Simulation summary

We ran PBEsol on tetragonal ordered GaP0.5Sb0.5 in I-42d, no. 122 and found that its elastic constant C44 is 52.23 GPa, its highest zone-centre vibration of the computed cell is 353.1 cm⁻¹, its Poisson's ratio (Hill average) is 0.244, its Vickers hardness (empirical estimate) is 6.160 GPa, its longitudinal speed of sound in a polycrystal is 4.872 km/s and its transverse speed of sound in a polycrystal is 2.835 km/s.